First-principles data

According to DFT-r2SCAN, tetragonal MnCaSb$_2$ (P4/nmm) ((001) biaxial strain, ε = +1.5%) has a largest on-site spin moment of 4.096 μ_B, a strain energy of 4.191 meV per atom and a ⟨σ$_∥$⟩ (tension positive) of 1.649 GPa.
According to HSE06+D3(BJ), FeNb2S6 (Cc) has a largest on-site spin moment of 2.046 μ_B.
At the DFT (LDA) level, CmS2 (P21/m) (+1.6% uniaxial strain along [001]) shows a largest on-site spin moment of 6.616 μ_B.
At the r²SCAN+D3(BJ) level, monoclinic RhSeSO$_8$ (Cm) (at a pressure of 8 GPa) shows a largest on-site spin moment of 0.564 μ_B.
According to DFT-r2SCAN, triclinic CrInBF$_6$ (P1) (UUD spin structure) has a largest on-site spin moment of 3.436 μ_B and a relative energy (ferromagnetic start = 0) of -0.019 meV per Cr atom.
At the PBEsol+SOC level, tetragonal MnRb$_3$O$_4$ (I$\bar{4}$2m) (at a pressure of 2 GPa) shows a largest on-site spin moment of 1.570 μ_B and a max. abs. orbital moment on a single atom of 0.033 μ_B.
At the WC level, tetragonal MnSrAs$_2$ (I4/mmm) (at a pressure of 1.5 GPa) shows a largest on-site spin moment of 3.401 μ_B.
At the SCAN level, trigonal MoCsSO$_6$ (P312) shows a largest on-site spin moment of 0.809 μ_B.
According to DFT-r2SCAN, MnTiCl6 (R-3) has a largest on-site spin moment of 4.475 μ_B.
At the DFT-HSE06 level, orthorhombic CuCo$_2$Ca$_2$O$_5$ (Amm2) ((001) biaxial strain, ε = +2%) (remark: doubtful: the result may owe much to the strain of another method's geometry) shows a largest on-site spin moment of 2.648 μ_B.
According to DFT-HSE06, trigonal PdCoSrO$_6$ (P312) has a largest on-site spin moment of 1.154 μ_B.
According to DFT-HSE06, tetragonal H$_4$Pb$_2$CuO$_4$Br$_2$ (P4mm) (in the H$_4$Pb$_2$CuO$_4$Cl$_2$ lattice) has a largest on-site spin moment of 0.735 μ_B.
At the DFT-HSE06 level, trigonal ScCuRbF$_6$ (P312) shows a largest on-site spin moment of 0.789 μ_B.
At the DFT-r2SCAN level, orthorhombic VMgO$_3$ (Cmcm) ((100) biaxial strain, ε = +1.6%) shows a largest on-site spin moment of 1.032 μ_B, a strain energy of 5.641 meV per atom and a ⟨σ$_∥$⟩ (tension positive) of 4.282 GPa.
According to DFT-HSE06, rhombohedral ZrV$_2$MgO$_6$ (R3) (ferromagnetic (10$\bar{1}$0) planes stacked antiferromagnetically) has a largest on-site spin moment of 1.830 μ_B.
According to DFT (LDA), CuAs2O4 (P42/mbc) has a largest on-site spin moment of 0.000 μ_B.
According to DFT-r2SCAN, K2NaUF6 (Fm-3m) has a largest on-site spin moment of 2.740 μ_B.
According to DFT-PBEsol, DyAgCu4 (F-43m) (+1% biaxial strain in the (111) plane) has a largest on-site spin moment of 4.762 μ_B and a ⟨σ$_∥$⟩ (tension positive) of 1.697 GPa.
At the DFT-PBEsol level, RbCrSe2 (R-3m) (spins up-up-down-down) shows a largest on-site spin moment of 2.876 μ_B and a relative energy (ferromagnetic start = 0) of 58.42 meV per Cr atom.
At the DFT-HSE06 level, a two-dimensional (2D) nanosheet of cobalt(II) iodide (CoI$_2$) shows a largest on-site spin moment of 2.604 μ_B.
According to r²SCAN+rVV10, Mn6Te5S (R3) (-0.8% uniaxial strain along [11-20]) has a largest on-site spin moment of 4.423 μ_B.
According to HSE06+D3, triclinic C$_{12}$H$_{12}$Br$_2$Cl$_2$CuN$_2$ (P$\bar{1}$) ((001) biaxial strain, ε = +3%) has a largest on-site spin moment of 0.584 μ_B.
At the HLE16 level, Ba3NiO4 (R-3c) shows a largest on-site spin moment of 1.238 μ_B.
At the DFT-HSE06 level, FeO2Br (C2/m) (on the lattice of FeO2I) shows a largest on-site spin moment of 4.210 μ_B.